Calculated properties

HSE predicts that trigonal Y2TeO6 (space group P321, No. 150) has a formation enthalpy of -2.64 eV per atom.
r²SCAN gives Na3NbO4 (space group P1) (no spin) a formation enthalpy of -2.40 eV per atom.
r²SCAN gives tetragonal Mn4Ir6Ga3 (space group I4/mmm, No. 139) a formation enthalpy of -0.42 eV per atom.
r²SCANh gives monoclinic AgBO2 (space group Cc, No. 9) a formation enthalpy of -1.64 eV per atom.
r²SCAN gives monoclinic HfZr4N6 (space group C2/m, No. 12) a formation enthalpy of -1.85 eV per atom.
r²SCAN gives orthorhombic Cs2K2ZnAl3Si4 (space group Cmm2, No. 35) a formation enthalpy of -0.08 eV per atom.
r²SCAN gives KTi3TaSi6As2 (space group Amm2) a formation enthalpy of -0.57 eV per atom.
r²SCAN gives Cu2Nb3O10 (space group Pbcn) a formation enthalpy of -2.19 eV per atom.
r²SCAN gives cubic Pd3Cu2S (space group P4132, No. 213) a formation enthalpy of -0.07 eV per atom.
r²SCAN predicts that triclinic Ba3FeNb32O56 (space group P1, No. 1) has a formation enthalpy of -2.71 eV per atom.
r²SCAN+rVV10 gives triclinic KH2S3 (space group P1, No. 1) a formation enthalpy of -0.47 eV per atom.
r²SCAN predicts that orthorhombic Mn2FeGaAl2 (space group Pmmm, No. 47) has a formation enthalpy of -0.27 eV per atom.